* reactant complex of the gas-phase silylation Mo(N(CH3)2)4 + SiH2Cl2 → Mo(N(CH3)2)3(SiHCl2) + HN(CH3)2, singlet: PW6B95-D3(BJ)//ωB97X-D3(BJ) (remark: not checked against measurements) H(298 K) − ΣH(free reactants, 298 K) -29.4 kJ/mol
* the product complex of the gas-phase reaction Ru(EtCp)(dmpd) + Si(NH2)4 → Ru(dmpd)(NH2) + Si(NH2)3(cyclo[C(CH2CH3)CHCHCHCH]), singlet; second reactant: a molecular model of an amino group; surface modeled: silicon nitride; dmpd: 2,4-dimethylpentadienyl: PW6B95-D3(BJ)//ωB97X-D3(BJ) (remark: not checked against measurements) H(298 K) − ΣH(free reactants, 298 K) 144.9 kJ/mol
* the reactant complex of the gas-phase protolysis Sn(N(CH3)2)4 + N2H4 → Sn(N(CH3)2)3(NH2NH) + HN(CH3)2, singlet: r²SCAN-D4//ωB97X-D3(BJ) (remark: not checked against measurements) H(298 K) − ΣH(free reactants, 298 K) -29.9 kJ/mol
* exit-channel complex of the gas-phase protolysis Sb(N(CH3)2)3 + HCl ⟶ Sb(N(CH3)2)2Cl + HN(CH3)2, singlet: PBE0-D3(BJ)//ωB97X-D3(BJ) (remark: not checked against measurements) H(298 K) − ΣH(free reactants, 298 K) -118.6 kJ/mol
* the product complex of the gas-phase ligand exchange WHBr4 + AlH3 → WH2Br3 + AlH2Br, doublet: PW6B95-D3(BJ)//ωB97X-D3(BJ) (ωB97X-V for some structures) (remark: not checked against measurements; strong spin-orbit coupling is left out) H(298 K) − ΣH(free reactants, 298 K) -219.6 kJ/mol
* reactant complex (RC) for the ligand-exchange reaction WH2Cl4 + AlH3 → WH3Cl3 + AlH2Cl in the gas phase, singlet: PW6B95-D3(BJ)//ωB97X-D3(BJ) (remark: not checked against measurements) H(298 K) − ΣH(free reactants, 298 K) -118.0 kJ/mol
* product complex of the gas-phase ligand exchange Mo(N(CH3)2)4 + Al(CH3)3 → Mo(N(CH3)2)3(CH3) + Al(N(CH3)2)(CH3)2, singlet: PW6B95-D3(BJ)//ωB97X-D3(BJ) (ωB97X-V for some structures) (remark: not checked against measurements; spin-contaminated) H(298 K) − ΣH(free reactants, 298 K) -102.7 kJ/mol
* the reactant complex of the gas-phase protolysis CrO2Cl2 + HN(CH3)2 → CrO2(N(CH3)2)Cl + HCl, singlet: r²SCAN-D4//ωB97X-D3(BJ) (remark: not checked against measurements) H(298 K) − ΣH(free reactants, 298 K) -60.1 kJ/mol